Computed values

With r²SCAN, we obtain for Bi5Se5S2 (C2/m) a total magnetic moment per atom of 0.00 Bohr magnetons per atom.
With r2SCAN+U, we obtain for nickel aluminum oxide (Imma, orthorhombic) a total magnetic moment per atom of 0.00 Bohr magnetons per atom.
Calculations on Nd8YCr7O24 (P-1) with HSE06 (remark: 4f moments left out) yield a total magnetic moment per atom of 0.07 Bohr magnetons per atom.
Calculations on Ba4Bi3LiO11 (Amm2, orthorhombic) with r²SCAN yield a total magnetic moment per atom of 0.00 Bohr magnetons per atom.
Calculations on B2Hf3In (P63/mmc, hexagonal) with r²SCAN yield a total magnetic moment per atom of 0.00 Bohr magnetons per atom.
Calculations on KMgP3O9 (P-6c2) with r²SCAN yield a total magnetic moment per atom of 0.00 Bohr magnetons per atom.
With HSE06, we obtain for Cu2GeSSe2 (Imm2, orthorhombic) a total magnetic moment per atom of 0.00 Bohr magnetons per atom.
With r2SCANh, we obtain for YAg8Al7O16 (P-3m1) a total magnetic moment per atom of 0.00 Bohr magnetons per atom.
With r²SCAN, we obtain for HfLi2MoO6 (R3, rhombohedral) a total magnetic moment per atom of 0.00 Bohr magnetons per atom.
Calculations on CaFe31 (Fm-3m, cubic) with r²SCAN yield a total magnetic moment per atom of 2.56 Bohr magnetons per atom.
With r2SCAN+rVV10, we obtain for HfN5Y4 (I4/m, tetragonal) a total magnetic moment per atom of 0.00 Bohr magnetons per atom.
With r²SCAN, we obtain for Ni8Ta5 (R-3m, rhombohedral) a total magnetic moment per atom of 0.00 Bohr magnetons per atom.
Calculations on magnesium chromate(VI) (Cmcm, orthorhombic) with r2SCAN+rVV10 yield a total magnetic moment per atom of 0.00 Bohr magnetons per atom.
Calculations on Ag6InMg3 (P21/m, monoclinic) with r²SCAN yield a total magnetic moment per atom of 0.00 Bohr magnetons per atom.
Calculations on GeNi2Zr (P21/c, monoclinic) with r²SCAN yield a total magnetic moment per atom of 0.00 Bohr magnetons per atom.
Calculations on In32LuO72Sc15 (P3, trigonal) with r²SCAN yield a total magnetic moment per atom of 0.00 Bohr magnetons per atom.
Calculations on In5LiS8 (P-42m, tetragonal) with r2SCAN+rVV10 yield a total magnetic moment per atom of 0.00 Bohr magnetons per atom.
With r2SCAN+rVV10, we obtain for Ti4CoPd (P4/mmm) (remark: the magnetic order is undecided) a total magnetic moment per atom of 0.09 Bohr magnetons per atom.
With optB86b-vdW, we obtain for TaNbS4 (Pm) a total magnetic moment per atom of 0.00 Bohr magnetons per atom.
Calculations on Fe2TeO6 (P42/mnm) with r2SCANh yield a total magnetic moment per atom of 0.00 Bohr magnetons per atom.
With HSE06, we obtain for Bi3O7Sb (P-1, triclinic) a total magnetic moment per atom of 0.00 Bohr magnetons per atom.
Calculations on Ti6InBi (Pm-3) with r²SCAN yield a total magnetic moment per atom of 0.86 Bohr magnetons per atom.
With r²SCAN, we obtain for YGa (Cmcm) a total magnetic moment per atom of 0.13 Bohr magnetons per atom.
With r2SCAN+rVV10, we obtain for wurtzite-derived Mg2N3P a total magnetic moment per atom of 0.00 Bohr magnetons per atom.